First-principles data

Within RPBE, N at the coherent interface of Ir(111) with Ru(0001) (one solute atom per 0.77 nm², matched at 1:1 surface cells, rotated by 0°, Ru strained by 0.5% and 0.5%) (remark: the same calculation in r2SCAN missed its lab check; an idealized interface, with no sites tried inside the Ru; the conductor would break within itself first) is found to have a Rice-Wang change in the work of separation per solute atom (negative if embrittling) (solute on the Ir fracture surface) of -2.34 eV.

Within DFT (r2SCAN), a Zn atom (neighbours O at 1.99, 2.00, 2.02, 2.26 and 2.35 Å; nearest metal Ga at 2.87 Å; 4.2 Å from the defect) at an O vacancy (charge +1; the missing O was bonded to 1 Ga and 2 Zn; nearest metals Ga at 1.5 Å, Zn at 2.1 Å, Zn at 2.2 Å, Ga at 2.9 Å and Ga at 3.2 Å) in amorphous ternary oxide containing gallium and zinc in a mole ratio of 1 to 1 (remark: a learned potential made the glass; this form is never the stable one in HSE06) is found to have a net s spin on the atom (in its PAW sphere) of 0.003 electrons, a net p spin on the atom (in its PAW sphere) of 0.001 electrons and a net d spin on the atom (in its PAW sphere) of 0.002 electrons.

the aqueous conversion of [In(C5H5N)(H2O)5]³⁺ (octahedral, singlet, ligand bound by 1 ring N) to [In(C5H5N)(H2O)6]³⁺ (pentagonal bipyramidal, singlet, ligand bound by 1 ring N) (balanced by liquid water; ligand, in any protonation state: pyridine) was studied in r²SCAN-D4/SMD//B3LYP-D4 with no outer waters (remark: not checked against measurements), where its standard Gibbs energy change at 25 °C equals 15.3 kJ/mol.

bulk GaAs (F-43m) in which 3.12% of the gallium sites are occupied by tin (impurity density 6.9×10²⁰ cm⁻³) (periodically repeated neutral dopants, lattice constants fixed at the undoped r2SCAN values, no SOC) was studied in TASK on r²SCAN geometries (remark: not checked against measurements; the sampled k-points may miss some valleys), where its Fermi level above the conduction band edge equals 0.604 eV.

wurtzite AlN with Zn on 16.7% of the cation sites and Ti on 16.7% of the cation sites ((0001) film at +1% biaxial strain, one quasi-random Al32Zn8Ti8N48 cell, single domain) was studied in r²SCAN+rVV10 (remark: not checked against measurements), where its elastic constant C11 equals 328 GPa, its elastic constant C12 equals 133 GPa, its elastic constant C13 equals 120 GPa, its elastic constant C33 equals 269 GPa and its elastic constant C44 equals 101 GPa.

The reaction O-H* + O-AlCl2* → (O)2AlCl* + HCl (later ligand exchange; following O-H* + AlCl3 → O-AlCl2* + HCl; the grafted Al is bonded to one O and one OH of the surface) on a-SiO<sub>2</sub> with 4.1 OH/nm² (1.45 nm² supercell) was studied in transition-state theory on RPBE//r²SCAN+rVV10 (remark: r2SCAN+rVV10 missed its lab check on barriers; one patch of a glass that a learned potential made; the products lie above the transition state), where its log10 of the rate constant of crossing the barrier in s⁻¹ (100 °C) equals -2.5, its log10 of the rate constant of crossing the barrier in s⁻¹ (200 °C) equals 0.8, its log10 of the rate constant of crossing the barrier in s⁻¹ (300 °C) equals 3.0 and its log10 of the rate constant of crossing the barrier in s⁻¹ (400 °C) equals 4.6.

Within RPBE-D3//r²SCAN+rVV10, PH<sub>3</sub> adsorbed on fluorinated bixbyite In<sub>2</sub>O<sub>3</sub>(111) with 3.4 bridging F per nm² (coverage 0.56 × 10¹⁴ cm⁻², molecular state) (remark: not checked against measurements) is found to have an adsorption energy (negative if bound) of -0.66 eV.

Within PBE0-D3(BJ)//ωB97X-D3(BJ), the gas-phase dissociative ionization e⁻ + Sc(SiH3)Cl2 → Sc(SiH3)Cl + Cl⁺ + 2 e⁻ (remark: not checked against measurements) is found to have a thermochemical threshold energy at 0 K of 18.17 eV.

Within hybrid DFT (HSE06), a zinc atom occupying a cadmium lattice site (Zn<sub>Cd</sub>) in wurtzite CdS (chemical potentials referenced to the elemental phases) (remark: not checked against measurements) is found to have a formation energy with Fermi level in mid gap of -0.38 eV, a most stable charge with Fermi level in mid gap of 0.00 e and a formation energy with Fermi level at valence band top (charge 0) of -0.38 eV.

Within optB88-vdW//rev-vdW-DF2, the surface reaction CH<sub>2</sub>CCHC_ads → CHCCHC_ads + H_ads on IrAl(110), Al/Ir termination (remark: the same calculation in rev-vdW-DF2 missed its lab check) is found to have an activation barrier from the adsorbed reactant of 0.89 eV.

the reaction CH3CN* + O* → CH2CN* + OH* on Mo(110) was studied in r²SCAN+rVV10//rev-vdW-DF2 (remark: not checked against measurements), where its reaction energy (each species adsorbed separately) equals 1.35 eV.

Within a collision-limit estimate on ωB97M(2)//PBE0-D3(BJ), the gas-phase reaction La(SMe)3 → La(SMe)2 + SMe (remark: not checked against measurements) is found to have a log10 of an upper bound on the high-pressure rate constant in s⁻¹ (200 °C) of -21.4, a log10 of an upper bound on the high-pressure rate constant in s⁻¹ (300 °C) of -14.3 and a log10 of an upper bound on the high-pressure rate constant in s⁻¹ (400 °C) of -9.2.